Calculated properties

- defect chalcopyrite MgGa2Se4: r2SCAN+rVV10 Pugh ratio (K/G) 1.88, speed of sound (longitudinal) 3.90 km s⁻¹, transverse elastic wave velocity vt 2.18 km s⁻¹, vm 2.43 km s⁻¹, Debye temperature 247 K, κ_min 0.54 W/m-K
- tetragonal La2Cu4GaGe3 [P-4m2]: r²SCAN ε2 at 3 eV excluding the intraband (Drude) term 13, ε2 at 5 eV excluding the intraband (Drude) term 7.8
- tetragonal Rb2GaF5 [P4/mmm]: r²SCAN absolute value of the nuclear quadrupole coupling constant of gallium 34.5 MHz, highest NQR transition frequency for Ga 17.3 MHz
- CoPtS4 [P2/m]: r2SCAN+rVV10 ωp 3.22 eV, root mean square (RMS) electron velocity on the Fermi surface 5.12 ×10⁵ m/s, interconnect figure of merit ρλ 25.5 ×10⁻¹⁶ Ω m², minimum plasma frequency 2.46 eV, largest intraband plasma frequency 3.64 eV, ρλ product along the best axis 20.7 ×10⁻¹⁶ Ω m²